Calculated properties

With PBEsol, we obtain for RbNaBF5 [P3m1] a formation energy from the elements of -2.89 eV per atom.

With HSE06, we obtain for ScCoO3 [R3c] a calculated band gap of 3.50 eV.

With r²SCAN, we obtain for Mg3Cu2Sn3 [Cmmm] a mass density of 5.55 g/cc, an E_coh of 2.90 eV per atom and a Fermi-level density of states of 0.304 per eV per atom.

Calculations on Ga2Sr3Se6 [C2/c] with HSE06 yield a calculated min. direct gap of 3.14 eV.

Calculations on GaMoScC [P6_3mc] with r²SCAN (remark: the magnetic order is undecided) yield a largest local moment of 0.08 μB, a μ_0M_s of 0.02 T, a magnitude of the spin polarisation P at the Fermi energy of 9 % and an energy of the lowest non-ferromagnetic order relative to the ferromagnetic state of 1 meV per magnetic atom.

Calculations on FeSe [P4/nmm] with r²SCAN yield a mass density of 5.02 g/cc and an E_coh of 4.01 eV per atom. When it is measured, the density is 6.7 g/cm³ (300 K) and the cohesive energy is 707 kJ/mol (heats of formation).

With r²SCAN+rVV10, we obtain for BiBrF2 [P2_1/m] a calculated band gap of 2.94 eV.

With r²SCAN, we obtain for BeLiKH4 [P6_3] (remark: without LO-TO splitting) a highest Γ-point phonon frequency of 1736 cm-1.